First-principles data

rev-vdW-DF2 run on Ru2ZrGe (P4/mmm) finished: volume = 15.4 Å³ per atom
LDA run on Sn4Ge7Si (P3m1, #156) finished: near-Fermi-level density of states (DOS, window half-width ≈ 0.4 eV) = 0.177 states/eV per atom
r²SCAN run on Na4Cd2S2TeSe (Cm) finished: directionally averaged hole effective mass (harmonic mean) = 0.581 m_0, maximum zone-centre vibrational frequency of the computational cell = 281.5 cm⁻¹, Na2CdSTe–Na2CdSSe mixing energy (P3m1 endmembers as reference) = 3.149 meV per atom
HISS+SOC run on Ga2BiSbO8 (Immm, #71) finished: computed VBM–CBM gap = 3.21 eV
r²SCAN+SOC run on Ta2V2CN (Imm2, #44) finished: computed VBM–CBM gap = 0.00 eV
HSE06 run on IrRuCu2Al4 (P3m1, #156) finished: computed VBM–CBM gap = 0.00 eV
PBEsol run on Nb3W3Mo3MnFe2 (Imm2, #44) finished: volume = 14.7 Å³ per atom
PBEsol run on Ni2AuAl (P4/mmm, #123) finished: ⟨vF⟩ = 2.525 10⁵ m/s, Hill shear modulus = 89.68 GPa, Hill Young's modulus EH = 233.0 GPa, elastic modulus C11 = 282.0 GPa, elastic modulus C12 = 130.5 GPa, elastic modulus C13 = 162.2 GPa
PBEsol run on Mg3CdSSeTe2 (Cm), at 4 GPa (remark: without LO-TO splitting) finished: ω_max(Γ) = 359 cm⁻¹
MGGAC run on Be3HgS3Se (P3m1, #156) finished: directionally averaged hole effective mass (harmonic mean) = 0.763 m_0
vdW-DF2 run on ordered Zr0.5Hf0.5S1.5Te0.5 (P3m1, #156) finished: formation energy = -1.54 eV/atom
optB88-vdW run on ordered Rb2Sr2As0.5P0.5Bi (I4mm, #107) finished: me* = 0.18 m_0
PBEsol+SOC run on TiTa4 (R-3m, #166), ε_biax = -3.6% in the (0001) plane finished: near-Fermi-level density of states (DOS, window half-width ≈ 0.2 eV) = 1.582 states/eV per atom
LDA run on ordered YInSe2.5S0.5 (Cm, #8), [001] axis strained uniaxially by -4.5% finished: volume = 26.2 Å³ per atom
MACE-MPA-0 (machine-learned potential) run on Cu3Ni4Ge2 (P-3m1) finished: Hill shear modulus = 31.34 GPa, Hill Young's modulus EH = 88.33 GPa, elastic modulus C11 = 258.6 GPa, elastic modulus C12 = 140.7 GPa, elastic modulus C13 = 102.3 GPa, elastic modulus C33 = 254.0 GPa
PBEsol run on Na2Tl2Se5S (Cm) (remark: doubtful) finished: average high-frequency dielectric constant = 12.93, zero-frequency electronic refractive index (directional average) = 3.596
SevenNet-0+D3(BJ) (machine-learned potential) run on Bi3SbS3Te3 (Pm, #6), [010] axis strained uniaxially by -2.4% finished: E_strained − E_unstrained = 1.784 meV per atom, uniaxial tensile stress (negative in compression) = -0.807 GPa
BEEF-vdW run on GeGaSbSe (P3m1, #156) finished: elastic modulus C33 = 9.43 GPa, elastic modulus C44 = 4.97 GPa, Voigt-Reuss-Hill Poisson ratio ν_VRH = 0.202
HSE06 run on TiCuIn (P63/mmc, #194) (remark: without LO-TO splitting) finished: ω_max(Γ) = 231 cm⁻¹
PBEsol+DMFT run on PtRh (P4/mmm) finished: largest persistent d-electron local moment in the paramagnet = 0.205 μ_B, maximum equal-time d-shell moment = 1.308 μ_B, quasiparticle mass renormalization = 1.163
MS1 run on Ca4SOF4 (C2/m) (remark: doubtful) finished: me* = 0.54 m_0
PBEsol run on Ta2VC2 (R-3m, #166) finished: phonon-induced electrical resistivity parallel to the basal plane at 300 K = 17.45 μΩ cm, phonon-induced electrical resistivity in the c direction at 300 K = 12.75 μΩ cm, λep = 0.372, average distance an electron travels between collisions at 300 K = 8.484 nm
MS-B86bl run on CsLuSeTe (R3m, #160) finished: volume = 35.6 Å³ per atom
r²SCAN run on Pd2InF8 (C2/m, #12), [010] axis strained uniaxially by -1% finished: longest In bond length in the first coordination shell = 2.083 Å, average Poisson strain = 0.374 %